Simulation summary

r2SCAN predicts that a Zn atom (bonded to 4 O; 3.38 Å from the defect) at interstitial H (charge -1; as H on metal; nearest metals Zn at 1.6 Å, Zn at 1.8 Å, Ga at 3.0 Å, Zn at 3.4 Å and Zn at 3.4 Å) in amorphous InGaZnO4 (cooled at 3 K/ps) (remark: such values missed their lab check; a learned potential made the glass; usually not the lowest form at this charge; includes a lasting rearrangement of the glass) has a QCC C_Q for Zn-67 of 28.6 MHz and an asymmetry parameter η of the electric field gradient tensor of 0.49.